Computed values

1. Bi2GeS4 in R-3m: r2SCAN+rVV10 vacuum level difference across the freestanding monolayer 0.00 eV
2. Tl2Pb2O3 in R-3m: vdW-DF3-opt2 vacuum level difference across the freestanding monolayer 0.00 eV
3. InSe2 in C2/m: r2SCAN+rVV10 vacuum level difference across the freestanding monolayer 0.00 eV
4. Ba3Ge2Bi3O3H3 in C2/m: r2SCAN+rVV10 vacuum level difference across the freestanding monolayer 0.00 eV